CrMnSi4 (Cmmm) | DFT-r2SCAN | density 5.24 g/cm³ | energy above competing phases 52 meV/atom | cohesive energy 4.43 eV/atom | states at Fermi level 0.08 per eV per atom
TlCuO (C2/c, no. 15) | r2SCAN+U | density 7.95 g/cm³ | energy above competing phases 21 meV/atom
NiPdO2 (Pmna, no. 53) | r2SCAN+U | density 6.96 g/cm³
CsAuP (C2/m, no. 12) | DFT-r2SCAN | density 6.49 g/cm³ | energy above competing phases 53 meV/atom | cohesive energy 3.05 eV/atom
Ca2AgN (P21/m, no. 11) | DFT-r2SCAN | density 4.16 g/cm³ | cohesive energy 3.67 eV/atom | states at Fermi level 0.123 per eV per atom
Mg3B4 (R-3m, no. 166) | rev-vdW-DF2 | density 2.44 g/cm³ | energy above competing phases 8 meV/atom | states at Fermi level 0.25 per eV per atom
Ba2HfNbO6 (Fm-3m, no. 225) | DFT-PBEsol | density 7.66 g/cm³ | energy above competing phases 29 meV/atom | states at Fermi level 0.22 per eV per atom
TaGeAs (Pnma, no. 62) | DFT-r2SCAN | density 10.72 g/cm³ | energy above competing phases 79 meV/atom | cohesive energy 5.25 eV/atom | states at Fermi level 0.14 per eV per atom
Na3BaTa4O12 (Im-3, no. 204) | DFT-r2SCAN | density 7.54 g/cm³ | energy above competing phases 7 meV/atom | cohesive energy 6.52 eV/atom | states at Fermi level 0.15 per eV per atom
Sc2GeSiO2 (P-4m2, no. 115) | DFT-r2SCAN | density 4.03 g/cm³ | energy above competing phases 119 meV/atom | cohesive energy 5.94 eV/atom | states at Fermi level 0.17 per eV per atom
RuVO4 (P21/c) | DFT-r2SCAN | density 5.95 g/cm³ | energy above competing phases -17 meV/atom | cohesive energy 5.65 eV/atom | states at Fermi level 0.22 per eV per atom
CsPrZnS3 (Cmcm, no. 63) | r2SCAN+rVV10 | density 4.20 g/cm³
Pd2TiO6 (C2/m) | DFT-r2SCAN | density 4.48 g/cm³ | cohesive energy 4.69 eV/atom
(NF3)(CF4) (Cm, no. 8) | DFT-r2SCAN | density 1.99 g/cm³ | energy above competing phases 3 meV/atom | cohesive energy 3.37 eV/atom
MgInSbSe (Pmn21, no. 31) | r2SCAN+rVV10 | density 4.63 g/cm³ | energy above competing phases 108 meV/atom | cohesive energy 3.22 eV/atom
RaPbF6 (P21/c) | DFT-r2SCAN | density 7.39 g/cm³ | energy above competing phases -75 meV/atom | cohesive energy 4.14 eV/atom
K6NaMg7H8F13 (Pmm2, no. 25) | DFT-r2SCAN | density 2.60 g/cm³ | energy above competing phases 23 meV/atom | cohesive energy 3.70 eV/atom
K2TlBi3 (P-3m1, no. 164) | r2SCAN+rVV10 | density 6.52 g/cm³ | energy above competing phases 52 meV/atom | cohesive energy 2.26 eV/atom | states at Fermi level 0.053 per eV per atom
YBeB (P-6m2, no. 187) | DFT-r2SCAN | density 4.23 g/cm³ | energy above competing phases 137 meV/atom | cohesive energy 4.95 eV/atom | states at Fermi level 0.39 per eV per atom
MnPdPt2O6 (R3) | r2SCAN+U | density 9.22 g/cm³ | energy above competing phases 162 meV/atom
CsAl3Te5 (P21/c) | r2SCAN+rVV10 | density 4.27 g/cm³ | energy above competing phases -7 meV/atom | cohesive energy 3.47 eV/atom
HfSn2O4 (P42/mbc, no. 135) | DFT-r2SCAN | density 6.61 g/cm³ | energy above competing phases 74 meV/atom | cohesive energy 5.81 eV/atom
NiO2 (C2/m) | DFT-r2SCAN | density 5.70 g/cm³ | cohesive energy 4.27 eV/atom
ZrW3O8 (P3m1, no. 156) | r2SCAN+U | density 9.12 g/cm³ | energy above competing phases 120 meV/atom
beta-beryllium chloride | r2SCAN+rVV10 | density 2.14 g/cm³ | energy above competing phases -1569 meV/atom | cohesive energy 3.88 eV/atom; vs experimental value: BeCl2 (phase not stated): density 1.899 g/cm³ (298 K), cohesive energy 1058.1 kJ/mol (298 K, standard enthalpy of atomisation)
SrPb4Se5 (I4/m) | r2SCAN+rVV10 | density 7.43 g/cm³ | energy above competing phases 5 meV/atom | cohesive energy 3.80 eV/atom
Mg2Cu3Ga (R-3m, no. 166) | DFT-r2SCAN | density 5.90 g/cm³ | energy above competing phases 7 meV/atom | cohesive energy 3.22 eV/atom | states at Fermi level 0.25 per eV per atom
CaMgMn2O4 (Pc, no. 7) | DFT-r2SCAN | density 3.64 g/cm³ | energy above competing phases 81 meV/atom | cohesive energy 5.12 eV/atom
BiZrO4 (P-1) | DFT-r2SCAN | density 7.60 g/cm³ | energy above competing phases 44 meV/atom | cohesive energy 5.60 eV/atom
Sr11Sb10 (Immm) | r2SCAN+rVV10 | density 5.07 g/cm³ | cohesive energy 3.55 eV/atom | states at Fermi level 0.083 per eV per atom
LuHO (lutetium oxyhydride) (Pnma, no. 62) | DFT-r2SCAN | density 9.20 g/cm³ | energy above competing phases 10 meV/atom | cohesive energy 5.63 eV/atom
BiNiO3 (bismuth nickelate) (P212121, no. 19) | r2SCAN+U | density 8.50 g/cm³